SnInSbSe (R3m), valence-band holes by HSE06 + spin-orbit coupling → max. power factor/τ (T = 300 K) 4.7 ×10¹⁰ W/(m K² s), max. power factor/τ (T = 600 K) 14 ×10¹⁰ W/(m K² s), max. power factor/τ (T = 900 K) 26 ×10¹⁰ W/(m K² s)
C14H18CdO12S2 (P-1), valence-band holes by r²SCAN + spin-orbit coupling (remark: The holes are so heavy that they may hop rather than move in bands, which the calculation assumes) → max. power factor/τ (T = 300 K) 4.5 ×10¹⁰ W/(m K² s), max. power factor/τ (T = 600 K) 5.4 ×10¹⁰ W/(m K² s), max. power factor/τ (T = 900 K) 4.6 ×10¹⁰ W/(m K² s)